the Au adatom on Al/Au-terminated P21/m AuAl(10-1), ideal cut, lowest-energy termination, cell with β = 92° / PBEsol + transition-state theory with r2SCAN vibrations (remark: the same calculation in r2SCAN missed its lab check on pure metals' adatoms; a lower path may exist; may depend on the cell's size; this ideal face wouldn't be stable in equilibrium) / log10 of the defect diffusion coefficient in cm²/s at 300 °C perpendicular to [010]: -7.1
HfSi (hafnium monosilicide) in Pnma, #62, Hf_Si-V_Si pair / RPBE + transition-state theory with r2SCAN vibrations (remark: the same calculation in r2SCAN missed its lab check on diffusion in compounds) / log10 Dd ∥ b (defect diffusivity in cm²/s, T = 300 °C): -18.1
Al3Nb (niobium trialuminide) in I4/mmm, #139, paired Al and Nb vacancies, TiAl3 prototype, Pearson symbol tI8 / r2SCAN + transition-state theory with r2SCAN vibrations (remark: this method missed its lab check on diffusion in compounds; a lower path may exist; uses lower magnetic states in which it wasn't relaxed) / log₁₀ of the defect's own diffusivity parallel to c (cm²/s, not multiplied by defect concentration) at 300 °C: -32.3
RuAl (ruthenium aluminide) in Pm-3m, #221, Ru_Al-V_Al pair / RPBE + transition-state theory with r2SCAN vibrations (remark: the same calculation in r2SCAN missed its lab check on diffusion in compounds; its lowest form is Ru vacancy plus 2 × Ru on Al's site; uses lower magnetic states in which it wasn't relaxed) / log10 Dd (Dd in cm²/s, diffusivity of the defect itself, T = 300 °C): -24.7
Si adatom on TiSi2(021) (C49 phase, Si-terminated), unreconstructed surface / RPBE + transition-state theory with r2SCAN vibrations (remark: the same calculation in r2SCAN missed its lab check on pure metals' adatoms; a lower path may exist; another, rearranged cut of this plane is lower; this ideal face wouldn't be stable in equilibrium) / log10 of the defect diffusion coefficient in cm²/s at 300 °C perpendicular to [100]: -10.1
Al3Ni5 in Cmmm, #65, Ni_Al-V_Al pair, cell chosen so that a < b / RPBE + transition-state theory with r2SCAN vibrations (remark: the same calculation in r2SCAN missed its lab check on diffusion in compounds; a lower path may exist; a lower form of the defect may exist) / log10(D_defect,a / cm² s⁻¹) at 300 °C: -17.6
Ni vacancy on Al-terminated D513 Ni2Al3(10-10), most stable termination, unreconstructed / PBEsol + transition-state theory with r2SCAN vibrations (remark: the same calculation in r2SCAN missed its lab check on pure metals' adatoms; its lowest form is Al vacancy plus Al on Ni's site; a lower path may exist) / log10 D_defect (cm²/s) at 300 °C, ∥ [010]: -20.6 / common logarithm of the surface mass-transport product δD (cm³/s) for diffusion along [010] in stoichiometric material at 100 °C: -41.3 / common logarithm of the surface mass-transport product δD (cm³/s) for diffusion along [010] in stoichiometric material at 300 °C: -29.7 / common logarithm of the surface mass-transport product δD (cm³/s) for diffusion along [010] in stoichiometric material at 400 °C: -26.5
YAl3 in P63/mmc, #194, paired Al and Y vacancies / RPBE + transition-state theory with r2SCAN vibrations (remark: the same calculation in r2SCAN missed its lab check on diffusion in compounds; a lower path may exist) / log10 of the defect diffusivity in the basal plane in cm²/s at 300 °C: -20.4
surface V_Si on CaSi(001) (CrB prototype, Ca/Si termination), unreconstructed surface / PBEsol + transition-state theory with r2SCAN vibrations (remark: the same calculation in r2SCAN missed its lab check on pure metals' adatoms; may not be converged with the cell's size; this ideal face wouldn't be stable in equilibrium) / log10 of the defect diffusion coefficient in cm²/s at 300 °C perpendicular to [100]: -13.7
single tungsten adatom on the (321) surface of body-centered cubic tungsten, unreconstructed surface / RPBE + transition-state theory with r2SCAN vibrations (remark: the same calculation in r2SCAN missed its lab check) / log10 D_defect (cm²/s) at 300 °C, ∥ [-111]: -10.3 / log10 of the surface diffusion coefficient for mass transport times layer thickness, δD_s in cm³/s, along [-111] at 100 °C: -31.8 / log10 of the surface diffusion coefficient for mass transport times layer thickness, δD_s in cm³/s, along [-111] at 300 °C: -24.1 / log10 of the surface diffusion coefficient for mass transport times layer thickness, δD_s in cm³/s, along [-111] at 400 °C: -22.0
surface V_Rh on RhAl(110) (CsCl prototype, Al/Rh termination), unreconstructed surface / PBEsol + transition-state theory with r2SCAN vibrations (remark: the same calculation in r2SCAN missed its lab check on pure metals' adatoms) / log10 D_defect (cm²/s) at 300 °C, ∥ [001]: -20.8 / common logarithm of the surface mass-transport product δD (cm³/s) for diffusion along [001] in stoichiometric material at 100 °C: -52.6 / common logarithm of the surface mass-transport product δD (cm³/s) for diffusion along [001] in stoichiometric material at 300 °C: -37.8 / common logarithm of the surface mass-transport product δD (cm³/s) for diffusion along [001] in stoichiometric material at 400 °C: -33.6
vacancy left by removing one Al atom from the Al/Ni-terminated (110) surface of CsCl-type NiAl, unreconstructed surface / RPBE + transition-state theory with r2SCAN vibrations (remark: the same calculation in r2SCAN missed its lab check on pure metals' adatoms) / log10 of the defect diffusion coefficient in cm²/s at 300 °C perpendicular to [001]: -15.6 / log10 of the surface-layer thickness–diffusivity product for mass transport (δD, cm^3 s^-1), 100 °C, across [001], at exact stoichiometry: -49.8 / log10 of the surface-layer thickness–diffusivity product for mass transport (δD, cm^3 s^-1), 300 °C, across [001], at exact stoichiometry: -35.6 / log10 of the surface-layer thickness–diffusivity product for mass transport (δD, cm^3 s^-1), 400 °C, across [001], at exact stoichiometry: -31.6
Cu2Al3 in P-3m1, Cu vacancy / r2SCAN + transition-state theory with r2SCAN vibrations (remark: this method missed its lab check on diffusion in compounds; a lower path may exist) / log₁₀ of the defect's own diffusivity parallel to c (cm²/s, not multiplied by defect concentration) at 300 °C: -17.3
Ni2Si (dinickel silicide) in Pnma, #62, Si vacancy defect / RPBE + transition-state theory with r2SCAN vibrations (remark: the same calculation in r2SCAN missed its lab check on diffusion in compounds) / log10 Dd ∥ b (defect diffusivity in cm²/s, T = 300 °C): -17.6
the Al adatom on Al-terminated Cmmm Al2Ti(001), ideal cut, lowest-energy termination, with the a axis shorter than b / PBEsol + transition-state theory with r2SCAN vibrations (remark: the same calculation in r2SCAN missed its lab check on pure metals' adatoms; this ideal face wouldn't be stable in equilibrium) / log10 of the defect diffusion coefficient in cm²/s at 300 °C perpendicular to [100]: -9.5
missing aluminum atom on the L12 Al3Zr(111) surface terminated by both aluminum and zirconium, unreconstructed surface / RPBE + transition-state theory with r2SCAN vibrations (remark: the same calculation in r2SCAN missed its lab check on pure metals' adatoms) / log10[D_defect (cm²/s)] at T = 300 °C: -11.2 / log10 of the surface diffusion coefficient for mass transport times layer thickness, δD_s in cm³/s, at 100 °C for the stoichiometric crystal: -45.8 / log10 of the surface diffusion coefficient for mass transport times layer thickness, δD_s in cm³/s, at 300 °C for the stoichiometric crystal: -33.0 / log10 of the surface diffusion coefficient for mass transport times layer thickness, δD_s in cm³/s, at 400 °C for the stoichiometric crystal: -29.5